First-principles data

CaHf(SO4)3 in R3c by r2SCAN -> bulk over shear modulus 3.55, longitudinal sound speed 5.74 km/s, transverse sound speed 2.60 km/s, mean sound speed 2.93 km/s, Debye temperature 346 K, minimum lattice thermal conductivity 0.96 W/(m K)
AuCl₃Tl in No. 12 by r2SCAN+rVV10 shifted to the HSE06 gap -> calculated onset above band gap 0.41 eV, onset of direct absorption at 10 per μm 2.25 eV, direct absorption at 589 nm 0.55 per μm, efficiency of an ideal solar cell 0.5 μm thick by direct absorption 15.9 %
C10H5IO3 in P-1 by r2SCAN+rVV10 shifted to the HSE06 gap -> onset of direct absorption at 1 per μm 3.14 eV, calculated onset above band gap 0.04 eV, onset of direct absorption at 10 per μm 3.14 eV, direct absorption at 589 nm 0.00 per μm, efficiency of an ideal solar cell 0.5 μm thick by direct absorption 3.1 %
CsAuI4O12 in P-1 by r2SCAN shifted to the HSE06 gap -> refractive index at long wavelengths 2.04, electronic permittivity 4.17, refractive index at 589 nm 2.12, birefringence at long wavelengths 0.226, birefringence at 589 nm 0.271, Abbe number 18